compound  theory  remark  result
pseudomorphic Rh overlayer on Fe(100)  RPBE  the same calculation in r2SCAN+rVV10 missed its lab check on wetting  ΔE_f (ML 1) per atom vs. unstrained bulk metal, negative for wetting -0.36 eV; differential formation energy per atom of monolayer 2 (reference: unstrained bulk metal) 0.39 eV; differential formation energy per atom of monolayer 3 (reference: unstrained bulk metal) -0.01 eV; γ(1 ML/substrate) − γ(bare substrate), with μ_metal = E_bulk -0.70 J/m2; adsorption energy per atom of the first monolayer, free-atom reference (positive = exothermic) 5.35 eV; first-monolayer subsurface energy relative to the surface overlayer, per atom (negative if burial is favoured) 0.22 eV
CCCHCHCC adsorbed on Mo(321)  optB88-vdW//rev-vdW-DF2  the same calculation in rev-vdW-DF2 missed its lab check  reaction energy of formation from gaseous CH₄ and gaseous H₂ 5.20 eV